| compound | system | method | remark | monolayer thickness d between the uppermost atoms of the uncoated substrate and of the molecules, neglecting H [Å] |
|---|---|---|---|---|
| bare Cu(100) substrate | ordered monolayer of the carboxylic acid C19H38O2 (R-COOH → RCOO* + ½ H2, R = octadecyl), areal density 3.94 nm⁻², 1-molecule supercell | rev-vdW-DF2 | this kind of calculation missed its lab check | 17.8 |
| bare Cu2O(111) | ordered monolayer of the amine C12H27N (R-NH2 → RNH2*, R = dodecyl), 4.84 molecules per nm², 3 per cell | rev-vdW-DF2 | this kind of calculation missed its lab check; a non-stoichiometric surface may be more stable; not every molecule is bonded to the surface; includes a rearrangement of the surface | 14.5 |